First-principles data

* rutile germanium oxide [P42/mnm, no. 136], phosphorus at the germanium position (PGe), charge state +1, free-carrier scattering neglected, defect concentration 1 × 10²⁰ cm⁻³: HSE06 (partly with r2SCAN force constants) + T-matrix and Boltzmann transport (remark: the same calculation in r2SCAN missed its lab check on dopants that give free carriers; the defect's scattering is probably a little low) lattice thermal conductivity at 300 K (perpendicular to c) 38.5 W/(m K), lattice thermal conductivity at 300 K (along c) 61.8 W/(m K)